Computed values

- orthorhombic AgCd2GaS4 in Pmn2_1, -3% biaxial strain in the (001) plane: r2SCAN meta-GGA longest S bond length in the first coordination shell 2.553 Å, out-of-plane strain ε⊥ for the (001) orientation 2.729 %
- orthorhombic Pb3CdSSe3 in Imm2, -1% uniaxial strain along [100]: r2SCAN+rVV10 longest S bond length in the first coordination shell 2.912 Å, mean transverse strain ε_trans 0.255 %